First-principles data

Formula, Case, Theory, Remark, Result
low-density amorphous InGaZnO4 (5.24 g/cm³), "Ga atom (bonded to 4 O; 3.15 Å from the defect) at an O vacancy holding one H (charge -1; as H on metal; the missing O was bonded to 1 In and 2 Zn; nearest metals Zn at 1.9 Å, In at 2.4 Å, Zn at 2.8 Å, Ga at 3.2 Å and Ga at 3.4 Å)", HSE06 on r2SCAN geometries, "such values missed their lab check; a learned potential made the glass; metals trap two of the electrons, and in HSE06 such forms are almost never as stable as charge +1; the sign means little, as η is near 1", quadrupole coupling C_Q of ⁷¹Ga -13.3 MHz
a-Ga2O3, "Ga atom (bonded to 6 O; 2.88 Å from the defect) at interstitial H (charge -1; as a hydroxyl; nearest metals Ga at 2.4 Å, Ga at 2.7 Å, Ga at 2.8 Å, Ga at 2.9 Å and Ga at 3.1 Å)", HSE06 on r2SCAN geometries, "such values missed their lab check; a learned potential made the glass; metals trap two of the electrons, and in HSE06 such forms are almost never as stable as charge +1", quadrupole coupling C_Q of ⁷¹Ga 6.2 MHz
amorphous In-Ga mixed oxide with a molar In-to-Ga ratio of 1:1, "Ga atom (neighbours O at 1.81, 1.82 and 1.86 Å; H at 1.58 Å; nearest metal Ga at 2.88 Å; 1.58 Å from the defect) at an O vacancy holding one H (charge -1; as H on metal; the missing O was bonded to 3 In and 1 Ga; nearest metals In at 2.0 Å, Ga at 2.1 Å, In at 2.2 Å, In at 2.4 Å and Ga at 3.2 Å)", DFT-r2SCAN, "such values missed their lab check; a learned potential made the glass; it may ionize in a larger cell; metals trap two of the electrons, and in HSE06 such forms are almost never as stable as charge +1", quadrupole coupling C_Q of ⁷¹Ga -8.5 MHz; field-gradient asymmetry η 0.42
amorphous phase of In-Ga-Zn-O with 1:3:6 cation stoichiometry, "Ga atom (bonded to 4 O; 2.46 Å from the defect) at an O vacancy holding two H (charge +2; as one H on metal and a hydroxyl; the missing O was bonded to 1 Ga and 3 Zn; nearest metals Ga at 1.7 Å, Zn at 2.0 Å, Zn at 2.1 Å, Zn at 2.4 Å and Ga at 3.3 Å)", HSE06 on r2SCAN geometries, such values missed their lab check; a learned potential made the glass; includes a lasting rearrangement of the glass, quadrupole coupling C_Q of ⁷¹Ga 19.9 MHz